Calculated properties

r²SCAN+rVV10 predicts that a surface Mo atom (bonded to 10 Mo, and to N of the adsorbate; 0.1 Å above the adsorbate-free surface's top heavy atom) beside intact adsorbed SiMe3(NMe2) on clean (110) surface of molybdenum (adsorbate coverage of 0.89 per nm²) (remark: at best metastable, as a reacted form is lower) has a shortest bond length Mo-Mo of 2.72 Å, a longest bond length Mo-Mo of 3.18 Å and a bond length Mo-N (to the adsorbate) of 2.43 Å.